DFT results

ωB97M-V//ωB97X-D3(BJ) run on gaseous Hacac, name: acetylacetone (enol) (remark: not checked against measurements; more diffuse functions might bind the anion more; the ion is at best metastable) finished: anion vertical detachment energy = 0.01 eV